Computed values

Calculations on trigonal BaCa$_2$P$_2$ in P$\bar{3}$m1 (uniaxial ε_[11$\bar{2}$0] = +3%, ε$_⊥$ = 0) with PBEsol yield a lowest zone-center optical phonon frequency (negative if imaginary) of 74.70 cm^-1, a mean electronic dielectric constant ε$_∞$ of 7.021 and a n$_∞$ (orientational average) of 2.650.
With HSE06, we obtain for orthorhombic Ca$_2$PdZn$_2$ in Immm a lowest zone-center optical phonon frequency (negative if imaginary) of 69.92 cm^-1.
Calculations on trigonal ordered LiBa$_{0.5}$Ca$_{0.5}$Sb in P$\bar{3}$m1 with PBEsol yield a lowest zone-center optical phonon frequency (negative if imaginary) of 71.75 cm^-1.
Calculations on orthorhombic MgSn$_2$S$_2$Se in Immm with PET-OMat-S (machine-learned potential) yield a lowest zone-center optical phonon frequency (negative if imaginary) of -93.46 cm^-1.
Calculations on MgAuAl4 in C2/m with PBEsol yield a lowest zone-center optical phonon frequency (negative if imaginary) of 64.05 cm^-1.
Calculations on tetragonal Ca$_2$SeH$_2$ in I4/mmm with r2SCAN yield a lowest zone-center optical phonon frequency (negative if imaginary) of 116.1 cm^-1, a mean electronic dielectric constant ε$_∞$ of 5.017, a n$_∞$ (orientational average) of 2.240 and an optical birefringence (extraordinary minus ordinary) of 0.002.
Calculations on SrHg3Ga in I4mm with PBEsol yield a lowest zone-center optical phonon frequency (negative if imaginary) of 24.97 cm^-1.
With HSE06, we obtain for tetragonal LaRu$_2$Al$_2$ in I4/mmm a lowest zone-center optical phonon frequency (negative if imaginary) of 107.3 cm^-1.
With r2SCAN, we obtain for rhombohedral CsIrTe$_2$ in R$\bar{3}$m (+1.5% [0001] uniaxial strain) a lowest zone-center optical phonon frequency (negative if imaginary) of 47.20 cm^-1, a mean electronic dielectric constant ε$_∞$ of 10.76 and a n$_∞$ (orientational average) of 3.280.
Calculations on TiAl3-type Pd3In in I4/mmm (+2% biaxial strain in the (110) plane, other dimensions held) with HSE06 yield a lowest zone-center optical phonon frequency (negative if imaginary) of 118.5 cm^-1.
With PBEsol, we obtain for Na2InScS4 in P-3m1 a lowest zone-center optical phonon frequency (negative if imaginary) of 41.02 cm^-1, a mean electronic dielectric constant ε$_∞$ of 6.116, a n$_∞$ (orientational average) of 2.473 and an optical birefringence (extraordinary minus ordinary) of -0.391.
Calculations on hexagonal KLuO$_2$ in P6$_3$/mmc ([1$\bar{1}$00]–[11$\bar{2}$0] shear strain: +2.25%) with r2SCAN yield a lowest zone-center optical phonon frequency (negative if imaginary) of 41.92 cm^-1.
Calculations on tetragonal ordered MgSe$_{0.5}$Te$_{0.5}$ in P4/mmm with PBEsol yield a lowest zone-center optical phonon frequency (negative if imaginary) of 38.54 cm^-1.
Calculations on monoclinic strontium metatantalate in C2/m with PBEsol yield a lowest zone-center optical phonon frequency (negative if imaginary) of 102.5 cm^-1, a mean electronic dielectric constant ε$_∞$ of 3.894 and a n$_∞$ (orientational average) of 1.973.
With PBEsol, we obtain for antiperovskite Ca$_3$SnO in Pm$\bar{3}$m (biaxially strained by +0.75% in the (110) plane) a lowest zone-center optical phonon frequency (negative if imaginary) of 108.6 cm^-1.
Calculations on orthorhombic Rb$_2$AuAs in Cmcm (lattice parameters set to Cs$_2$AuAs values) with r2SCAN yield a lowest zone-center optical phonon frequency (negative if imaginary) of 31.54 cm^-1.